Calculated properties

Task: estimate the r2SCAN+SOC result for rhombohedral NaEuS2 in No. 166.
Answer: density of states within about 0.4 eV of the Fermi level 0.601 states/eV per atom, largest spin moment on one atom 6.087 μB and largest orbital moment on one atom, in size 0.412 μB

Task: estimate the r2SCAN result for orthorhombic ordered Hf0.5Ti0.5GaSb in No. 74.
Answer: density of states within about 0.4 eV of the Fermi level 0.706 states/eV per atom, highest zone-centre vibration of the computed cell 226.6 cm⁻¹ and energy of mixing from TiGaSb and HfGaSb in the P4/nmm structure 15.53 meV/atom

Task: estimate the LAK result for CaTi2Ir3 in P4/mmm.
Answer: density of states within about 0.4 eV of the Fermi level 0.488 states/eV per atom

Q: What does r2SCAN+rVV10 give for monoclinic NiPt3Al in No. 8?
A: The density of states within about 0.4 eV of the Fermi level is 0.941 states/eV per atom and the energy of mixing from Ni4Al and Pt4Al in the I4/m structure is -56.58 meV/atom.